Computed values

gaseous GaMe2(vinyl) (name: dimethyl(vinyl)gallium) was studied in ωB97M-V//ωB97X-D3(BJ), where its C 2p share of the orbital emptied by vertical ionization equals 67 %, its H 1s share of the orbital emptied by vertical ionization equals 14 %, its Ga 4p share of the orbital emptied by vertical ionization equals 11 %, its C 2s share of the orbital emptied by vertical ionization equals 5 % and its root-mean-square radius of the orbital emptied by vertical ionization equals 2.0 Å.